PBEsol on r2SCAN geometries run on Ta2N (P-31m), Ir on N's site, the lowest of the inequivalent sites (remark: not checked against measurements) finished: defect formation energy of dissolved Ir, chemical potentials set by bulk Ir and N2 = 7.50 eV
r²SCAN run on TiSi2 (titanium disilicide) (Fddd), substitutional vanadium impurity at the Ti site (remark: not checked against measurements) finished: V impurity formation energy, referenced to bulk V and bulk Ti = 0.29 eV